crystal; symmetry; case; method; remark; result
clean ruthenium (0001) surface; -; "reaction SiH2(NEt2)2 → SiH(NEt2)2* + H* (SiH2(NEt2)2 = bis(diethylamino)silane) at a full inhibitor layer of (dimethylamino)trimethylsilane (bound by SiMe3(NMe2) → SiC5H14N* + ½ H2; 1.9 per nm²), 1.57 nm² cell"; r²SCAN+rVV10; the inhibitors move aside, over an unknown barrier; "Si–H distance between the reacting atoms in the transition state 2.30 Å; H–Ru distance between the reacting atoms in the transition state 1.62 Å"
amorphous SiO2 with one OH group to six Si (modelled as Si36O75H6); -; one Ar atom, at one cell's lowest site, centred 3.01 Å from the nearest atom of the undisturbed glass, closest contact Ar to O 3.11 Å, at rest; r²SCAN+rVV10; the glass is a bond-switching model; "Bader charge on Ar 0.00 e; maximum atomic displacement of the glass 0.10 Å; glass deformation energy E_def 0.01 eV"
hafnia; Pca2_1; hydrogen in an interstitial position complexed with interstitial oxygen, charge +1, at a 3-fold site of O, C1 symmetry; r²SCAN; the structure may be metastable in r2SCAN; "length of the defect's H-O bond 0.970 Å; H···O distance from the defect H atom to the nearest acceptor it points toward 2.108 Å; O–O bond length at the defect 1.450 Å; total spin moment m_spin 0 Bohr magnetons"
amorphous InGaZnO4; -; O atom (bonded to 1 In, 1 Ga and 2 Zn at 1.89 to 2.15 Å), defect-free, quenched sample 6; r²SCAN with semicore states; "such values missed their lab check; a learned potential made the glass"; ¹⁷O quadrupolar coupling constant C_Q 3.64 MHz
gaseous CrO2(NEtMe)2; -; -; PBE0-D3(BJ); -; "dipole moment 4.42 D; highest occupied molecular orbital eigenvalue, ε_HOMO -6.23 eV; calculated ε_LUMO − ε_HOMO 3.98 eV; zero-point vibrational energy (ZPVE) 600.7 kJ mol⁻¹; standard absolute molar entropy, 298 K 508 J/(mol K); harmonic ν̃ of the most intense IR band 1030 1/cm"
adsorbate-free Ir(111); -; S atom (bonded to H and C, and to Ir of the surface) of intact adsorbed MeSH, coverage 0.98 per nm²; PBEsol ΔSCF on r²SCAN+rVV10 geometries; its lab check passed, but had no case like this; S 2p3/2 BE (vs. E_F, one-point calibration to experiment) 163.67 eV
SiOCH model surface of methylated a-SiO2 (2.8 Si-CH3/nm², 1.4 OH/nm²); -; "reaction O-H* + TiBr4 → O-TiBr3* + HBr at a full inhibitor layer of (dimethylamino)trimethylsilane (bound by SiMe3(NMe2) + H* → SiC3H9* + C2H7N; 0.7 per nm²), 1.45 nm² cell, gas at 10 Pa"; transition-state theory on HSE06-D3(BJ)//r²SCAN+rVV10; "not checked against measurements; one patch of a glass that a learned potential made; the slab may have a lower form; with estimated vibrations"; "log10 of the net rate per site in s⁻¹ at 250 °C, ignoring competing reactions -3.0; log10 of the net rate per site in s⁻¹ at 400 °C, ignoring competing reactions -2.4; log10 of the net rate per site in s⁻¹ at 550 °C, ignoring competing reactions -1.9"
a-InGaZnO (In:Ga:Zn = 2:1:1); -; "O atom (bonded to 1 In, 1 Ga and 2 Zn; to 3 In and 1 Ga without the defect; 3.79 Å from the defect) at an O vacancy holding one H (charge -1; as H on metal; the missing O was bonded to 3 In and 1 Zn; nearest metals In at 2.0 Å, In at 2.1 Å, Zn at 2.3 Å, In at 2.5 Å and Zn at 3.3 Å)"; r²SCAN; "not checked against measurements; a learned potential made the glass; it may ionize in a larger cell; metals trap two of the electrons, and in HSE06 such forms are almost never as stable as charge +1; includes a lasting rearrangement of the glass; without the cell's charged background, about 0.2 eV higher per unit of positive charge; with the core hole its sign may differ"; "initial-state contribution to the O 1s binding energy shift from the average over O atoms in the defect-free film -0.62 eV; initial-state contribution to the O 1s binding energy shift, referenced to the same atom with no defect present -0.42 eV"
the gas-phase dissociation BMe(OH)⁻ → B(OH) + CH3⁻; -; -; ωB97M-V//ωB97X-D3(BJ); not checked against measurements; ΔE of dissociation at 0 K 2.41 eV
tantalum; Im-3m; in compression along [110], other stresses relaxed; r²SCAN; -; "ε_trans (⊥ load, ⊥ [001]) at ε_axial = −11.2% 3.2 %; ε_trans (⊥ load, ⊥ [001]) at ε_axial = −12% 3.2 %; ε_trans (⊥ load, ⊥ [001]) at ε_axial = −12.5% 3.2 %; ε_trans (⊥ load, ⊥ [001]) at ε_axial = −13% 3.2 %; ε_trans (⊥ load, ⊥ [001]) at ε_axial = −14% 3.1 %"
m-zirconium dioxide; -; boron-for-zirconium substitution, charge -1, B relaxed off the site, like an interstitial beside a vacancy, no free-carrier scattering, 1e20 defects/cm³; HSE06 (partly with r²SCAN force constants) + T-matrix and Boltzmann transport; "the same calculation in r2SCAN missed its lab check on dopants that give free carriers; the host's anharmonic force constants fit less well than usual"; "mean phonon-defect scattering rate τ⁻¹ at 1.5 THz from the mass perturbation V_M alone 0.33 ns⁻¹; mean phonon-defect scattering rate τ⁻¹ at 2 THz from the mass perturbation V_M alone 0.99 ns⁻¹; mean phonon-defect scattering rate τ⁻¹ at 3 THz from the mass perturbation V_M alone 5.1 ns⁻¹; mean phonon-defect scattering rate τ⁻¹ at 4 THz from the mass perturbation V_M alone 16 ns⁻¹; mean phonon-defect scattering rate τ⁻¹ at 6 THz from the mass perturbation V_M alone 65 ns⁻¹; mean phonon-defect scattering rate τ⁻¹ at 8 THz from the mass perturbation V_M alone 64 ns⁻¹"
the Σ77 (645)[11-2] symmetric tilt grain boundary in bcc Mo; -; -; r²SCAN; -; closest Mo-Mo approach 2.40 Å
otherwise H-covered Si(001)-2×1 under −1.5% in-plane strain; -; reaction Cl* + H* → HCl(g) (recombinative desorption) at the two atoms of one dimer (Si-Cl and Si-H), 2.29 nm² cell; transition-state theory on rev-vdW-DF2//r²SCAN+rVV10; "r2SCAN+rVV10 missed its lab check on barriers; the products lie above the transition state; the saddle may be that of another motion"; "log10 of k in 1/s for the activated step at a temperature of 400 °C -4.4; log10 of k in 1/s for the activated step at a temperature of 600 °C 0.0; log10 of k in 1/s for the activated step at a temperature of 800 °C 2.8; log10 of k in 1/s for the activated step at a temperature of 1000 °C 4.7"
CCCHCCF2(a) → CCCHCCF(a) + F(a) on the Al-terminated (001) face of θ-CuAl2; -; -; rev-vdW-DF2; -; "transition-state C–F bond length for the bond being broken 1.62 Å; absolute value of the transition-state imaginary frequency, frozen slab 169 1/cm; net Bader charge of the adsorbate at the transition state -4.30 e; ZPE(TS) − ZPE(reactant state) -0.03 eV"
isolated Zn atom on a suspended pristine 1T-SnS2 monolayer; -; -; r²SCAN+rVV10; "not checked against measurements; may not be converged"; through-sheet diffusion barrier from where the atom lands 3.59 eV
amorphous Ga-Zn oxide (Ga:Zn = 1:1); -; "Zn atom (neighbours O at 1.88, 1.98 and 2.01 Å; H at 1.61 Å; nearest metal Zn at 3.15 Å; 1.61 Å from the defect) at an O vacancy holding one H (charge +1; as H on metal; the missing O was bonded to 1 Ga and 3 Zn; nearest metals Zn at 1.7 Å, Zn at 1.8 Å, Zn at 2.6 Å, Ga at 3.2 Å and Ga at 3.2 Å)"; r²SCAN ΔSCF; "not checked against measurements; a learned potential made the glass; includes a lasting rearrangement of the glass; without the cell's charged background, about 0.2 eV higher per unit of positive charge"; Zn 2p core-level shift (CLS) from the mean Zn binding energy in the pristine film 0.11 eV
2H-MoSe2; P63/mmc; Ti on Mo's site, with the pure elements as reservoirs; HSE; "a hybrid suits this metal reservoir poorly; not checked against measurements"; "defect formation energy with E_F halfway between the VBM and CBM -0.92 eV; equilibrium charge state for a mid-gap Fermi level -1 e; defect formation energy of the -1 charge state for E_F at the valence band edge -0.21 eV; defect formation energy of the -2 charge state for E_F at the valence band edge 0.53 eV"
gaseous Co(EtCp)H; -; name: (ethylcyclopentadienyl)hydridocobalt; ωB97M-V//ωB97X-D3(BJ); -; change in anion energy upon geometry optimization from the neutral structure -0.12 eV
amorphous Si2N2O with 1.7 NH2, 3.4 OH and 3.4 NH per nm²; -; reaction O-H* + MoOCl4 → O-MoOCl3* + HCl, 1.18 nm² cell; r²SCAN+rVV10; "not checked against measurements; its edge-sharing tetrahedra may be unusually reactive; one patch of a glass that a learned potential made; the slab has a lower form"; reaction energy between isolated reactants and isolated products -0.47 eV
diffusion of the interstitial C along the Σ5 (310)[001] symmetric tilt grain boundary in L12 Al3Sc; -; -; r²SCAN; not checked against measurements; "activation energy for migration along [001] 1.36 eV; activation energy for migration along [1-30] 1.98 eV; lowest-direction migration energy relative to bulk -0.62 eV; migration barrier in the easiest direction minus the bulk's, plus the segregation energy -1.48 eV"
the gas-phase dissociation MoBr2(CO)3⁻ → MoBr2(CO)2⁻ + CO; -; -; ωB97M-V//ωB97X-D3(BJ); not checked against measurements; ΔE of dissociation at 0 K 1.18 eV
a-InGaZnO (In:Ga:Zn = 5:1:6); -; "O atom (bonded to 2 In and 1 Zn; to 2 In and 2 Zn without the defect; 1.45 Å from the defect) at an O vacancy holding two H (charge +2; as one H on metal and a hydroxyl; the missing O was bonded to 1 In and 3 Zn; nearest metals Zn at 1.8 Å, In at 2.0 Å, Zn at 2.4 Å, Zn at 2.4 Å and In at 3.6 Å)"; LAK on r²SCAN geometries; "such values missed their lab check; a learned potential made the glass; includes a lasting rearrangement of the glass"; ¹⁷O quadrupolar coupling constant C_Q 2.41 MHz
O vacancy near the amorphous HfO2/amorphous InGa3Zn2O8 interface; -; 2.0 Å into the amorphous HfO2 from interface 1, at a site bonded to 3 Hf + 1 Zn; HSE; "one site in one model; one charge is only metastable; includes a wider rearrangement of the stack; a charge may be bound only by the small cell; a lower structure may be missing; this method missed its lab check; includes rebonding"; "vertical transition level relative to the a-InGa3Zn2O8 valence band maximum, q = +1 → +2 3.14 eV; reorganization energy in the final charge state, q = +1 → +2 2.10 eV; offset ΔQ of the potential energy minima in the configuration coordinate diagram, +2/+1 17.5 amu^½ Å"
hydroxylated alpha-phase Al2O3 (0001) with 15.3 × 10¹⁴ bridging OH groups per cm²; -; "C atom (in C3H7Cl2Si; bonded to 3 H and C) of the adsorbed product of the step O-H* + Si(nPr)Cl3 → O-Si(nPr)Cl2* + HCl, coverage 0.73 per nm²"; PBEsol ΔSCF on r²SCAN+rVV10 geometries; "its lab check passed, but had no case like this; the product may have lower forms"; BE(C 1s) relative to E_vac of the surface prior to adsorption (single-line experimental calibration) 289.05 eV